Computed values

Within DFT-HSE06, the (S_C–Si_C) defect complex in diamond (C) (charge -1, spin 1/2, about Cs symmetry, nucleus: C with 4 C at 1.50 to 1.57 Å, 1.5 Å from the atom with the most spin) is found to have an isotropic ¹³C hyperfine coupling a of 35.7 MHz, an axial ¹³C hyperfine coupling b (A∥ = a + 2b) of 1.11 MHz, a net spin on the atom (in its Voronoi cell) of 0.006 electrons, a net s spin on the atom (in its PAW sphere) of 0.004 electrons and a net p spin on the atom (in its PAW sphere) of -0.007 electrons.
Auᵢ in 4H-SiC [No. 186] (4H polytype, charge +2, spin 1/2, about Cs symmetry, nucleus: C with 3 Si at 1.83 to 1.84 Å and 1 Au at 2.10 Å, with the most spin) was studied in PBEsol on HSE06 geometries, where its isotropic ¹³C hyperfine coupling a equals 20.0 MHz, its axial ¹³C hyperfine coupling b (A∥ = a + 2b) equals 25.8 MHz and its net spin on the atom (in its Voronoi cell) equals 0.274 electrons.